HSE06 predicts that Bi5Se8 (0 0 1) (space group F-43m) (t_film = 11.9 Å) has a density of states within about 0.2 eV of the Fermi level of 0.352 states/eV per atom.

r2SCAN gives TaW2Mo (space group Fm-3m) a density of states within about 0.2 eV of the Fermi level of 0.389 states/eV per atom and a mean Fermi velocity of 8.289 10⁵ m/s.

PBEsol gives Ta2W2Mo (space group R-3m) a density of states within about 0.2 eV of the Fermi level of 0.503 states/eV per atom, a shear modulus (Hill average) of 101.3 GPa, a Young's modulus (Hill average) of 269.8 GPa, an elastic constant C11 of 394.9 GPa, an elastic constant C12 of 199.9 GPa and an elastic constant C13 of 205.6 GPa.

HSE06 gives the (110) surface of V4Cr5 (space group I4/mmm) (12.2 Å film) a density of states within about 0.2 eV of the Fermi level of 0.648 states/eV per atom.

mBEEF predicts that ScMnGe (space group I4/mmm) has a density of states within about 0.2 eV of the Fermi level of 0.977 states/eV per atom, a spin polarisation near the Fermi level of -28.47 % and a largest spin moment on one atom of 2.546 μB.

HSE06 gives Ca2PdAl3 (10-10) (space group P6_3/mmc) (t_film = 4.8 Å) a density of states within about 0.2 eV of the Fermi level of 0.689 states/eV per atom.

LDA gives the (110) surface of MgSc2Fe (space group P4/mmm) (4.4 Å film) a density of states within about 0.2 eV of the Fermi level of 1.497 states/eV per atom, a spin polarisation near the Fermi level of -28.68 % and a largest spin moment on one atom of 1.982 μB.

PBEsol predicts that the (10-10) surface of Ti2AlN (space group P63/mmc) (10.3 Å film) has a density of states within about 0.2 eV of the Fermi level of 0.746 states/eV per atom.

HISS gives Mg5Rh4In (1 1 0) (space group P4/mmm) (t_film = 8.8 Å) a density of states within about 0.2 eV of the Fermi level of 0.373 states/eV per atom.

optPBE-vdW predicts that Ta3W2Mo (space group P3m1) has a density of states within about 0.2 eV of the Fermi level of 0.807 states/eV per atom.

SOGGA gives HfTi2Al4 (space group I4/mmm) a density of states within about 0.2 eV of the Fermi level of 0.719 states/eV per atom.

optB88-vdW predicts that ScHfN (11-20) (space group P3m1) (t_film = 6.4 Å) has a density of states within about 0.2 eV of the Fermi level of 0.973 states/eV per atom.